LDA predicts that RbYTe2 (P6_3/mmc, no. 194) has a volume of 34.4 Å³/atom.

When unstrained CoPt (phase not stated) is measured, the band gap is 0 eV (metallic, no gap). HSE gives L10 CoPt (+2% uniaxial deformation along [001]) a calculated band gap of 0.00 eV.

EAM (force field) predicts that ZrFe4Co (R3m, no. 160) has a shear modulus (Hill average) of 84.04 GPa, a Young's modulus (Hill average) of 221.4 GPa, a highest zone-centre vibration of the computed cell of 467.7 cm⁻¹, an energy of mixing from ZrCo5 and ZrFe5 in the F-43m structure of -17.08 meV/atom, a Poisson's ratio (Hill average) of 0.317 and a longitudinal speed of sound in a polycrystal of 6.192 km/s.

HSE gives Pd2AgCu3 (P4/mmm) a calculated band gap of 0.00 eV.

GGA-PBEsol predicts that BeCd3Te4 (I-42m, no. 121) has an elastic constant C33 of 60.18 GPa, an elastic constant C44 of 24.37 GPa, a Poisson's ratio (Hill average) of 0.324, a longitudinal speed of sound in a polycrystal of 3.472 km/s, a transverse speed of sound in a polycrystal of 1.773 km/s and an elastic Debye temperature of 189.0 K.

GGA-PBEsol predicts that Ba2MgS2Br2 (I4/mmm, no. 139) (biaxially strained by +1% in the (100) plane) has a lowest optical phonon at the zone centre (negative if imaginary) of 44.76 cm⁻¹, a mean electronic relative permittivity of 4.418 and a long-wavelength refractive index (mean over directions) of 2.102.

optB88-vdW gives ordered PbS0.5Se0.5 (R-3m, no. 166) a volume of 28.8 Å³/atom.

HSEsol+SOC gives SrGa2Si2 (P-3m1) a calculated band gap of 0.00 eV.